Calculated properties

LAK on r2SCAN geometries run on InGaZnO4 quenched into the amorphous state at 270 K ps⁻¹, In atom (bonded to 5 O; to 6 O without the defect; 3.68 Å from the defect) at interstitial H (charge +1; as a hydroxyl; nearest metals Ga at 2.5 Å, In at 2.7 Å, Zn at 3.0 Å, In at 3.2 Å and Ga at 3.6 Å) (remark: such values missed their lab check, which had only other elements; a learned potential made the glass; the sign means little, as η is near 1) finished: quadrupole coupling C_Q of ¹¹⁵In = 190 MHz
DFT (r2SCAN) run on glassy In2O3, In atom (bonded to 5 O; to 6 O without the defect; 2.41 Å from the defect) at an O vacancy (charge +2; the missing O was bonded to 4 In; nearest metals In at 2.2 Å, In at 2.4 Å, In at 2.4 Å, In at 2.7 Å and In at 4.0 Å) (remark: such values missed their lab check, which had only other elements; a learned potential made the glass; the sign means little, as η is near 1) finished: quadrupole coupling C_Q of ¹¹⁵In = -197 MHz, field-gradient asymmetry η = 0.91
DFT (r2SCAN) run on amorphous indium-gallium oxide (3:1 In:Ga), In atom (bonded to 6 O at 2.09 to 2.35 Å), non-defective cell, melt-quench realization 3 (remark: such values missed their lab check, which had only other elements; a learned potential made the glass) finished: quadrupole coupling C_Q of ¹¹⁵In = 168 MHz, field-gradient asymmetry η = 0.81
r2SCAN with semicore states run on amorphous oxide with a metal composition of In:Ga:Zn = 3:1:2, In atom (bonded to 6 O at 2.05 to 2.35 Å), non-defective cell, melt-quench realization 6 (remark: such values missed their lab check, which had only other elements; a learned potential made the glass) finished: quadrupole coupling C_Q of ¹¹⁵In = -306 MHz